First-principles data

Mg1 O3 Zn2 (Imm2), F substitutional on O (FO), crystallographic site 2b, atomic coordinates (0, 0.5, 0.74) | HSE06 | transition level above valence band (+1/0): 3.14 eV | transition level below conduction band (+1/0): 0.06 eV
Ruddlesden-Popper Sr2SnO4 (I4/mmm), interstitial Sn | r2SCAN with HSE06 band edges (remark: further charges may be stable) | transition level above valence band (+4/+2): 1.85 eV | transition level below conduction band (+4/+2): 2.66 eV | transition level above valence band (+2/+1): 3.91 eV | transition level below conduction band (+2/+1): 0.60 eV | transition level above valence band (+1/0): 3.92 eV | transition level below conduction band (+1/0): 0.59 eV
smithsonite (ZnCO3) (R-3c), Eu substitutional on Zn (EuZn) | HSE06 | transition level above valence band (+1/0): 3.17 eV | transition level below conduction band (+1/0): 2.66 eV
RbYS2 (R-3m), P on S's site | HSE06 (remark: further charges may be stable) | transition level above valence band (+3/+1): 0.62 eV | transition level below conduction band (+3/+1): 2.64 eV | transition level above valence band (+1/0): 1.09 eV | transition level below conduction band (+1/0): 2.18 eV | transition level above valence band (0/-1): 1.36 eV | transition level below conduction band (0/-1): 1.91 eV
As2 Mg1 O8 Zn2 (P21/c), vacant O site (VO), crystallographic site 4e, x/a = 0.28, y/b = 0.64, z/c = 0.46 | HSE06 (remark: further charges may be stable) | transition level above valence band (+2/0): 2.28 eV | transition level below conduction band (+2/0): 2.61 eV
Cd3 Hg1 Te4 (P-4m2), Tm substitutional on Hg (TmHg) | HSE06 (remark: 4f levels left out) | transition level above valence band (+1/0): 1.11 eV | transition level below conduction band (+1/0): 0.00 eV
InGa2Sb3 (Cc), Si on Ga's site, site 4a at 0.0 0.42 -0.0 | r2SCAN+rVV10 with HSE06 band edges | transition level above valence band (+1/0): 0.64 eV | transition level below conduction band (+1/0): 0.00 eV
Na3Sn2ClF6 (R-3c), Na vacancy, site 12c at 0 0 0.18 | DD-RSH-CAM | transition level above valence band (+1/-1): 2.95 eV | transition level below conduction band (+1/-1): 2.89 eV
Ag1 In2 Sb1 Te2 (Cmc21), O substitutional on Sb (OSb) | r2SCAN+rVV10 with HSE06 band edges (remark: further charges may be stable) | transition level above valence band (+1/-1): 0.18 eV | transition level below conduction band (+1/-1): 0.29 eV
InGa2Te3 (C2/m), In vacancy | r2SCAN+rVV10 with HSE06 band edges (remark: further charges may be stable) | transition level above valence band (0/-1): 0.07 eV | transition level below conduction band (0/-1): 1.54 eV | transition level above valence band (-1/-3): 1.40 eV | transition level below conduction band (-1/-3): 0.22 eV
F1 Mg2 N1 (I41/amd), vacant N site (VN) | HSE06 (remark: further charges may be stable) | transition level above valence band (+3/+2): 0.64 eV | transition level below conduction band (+3/+2): 2.96 eV | transition level above valence band (+2/+1): 1.11 eV | transition level below conduction band (+2/+1): 2.49 eV | transition level above valence band (+1/0): 3.56 eV | transition level below conduction band (+1/0): 0.04 eV
Ba1 F1 Ga1 O4 Sr2 (I4/mcm), vacant Ba site (VBa) | HSE06 (remark: further charges may be stable) | transition level above valence band (+2/0): 0.02 eV | transition level below conduction band (+2/0): 5.71 eV | transition level above valence band (0/-2): 1.15 eV | transition level below conduction band (0/-2): 4.58 eV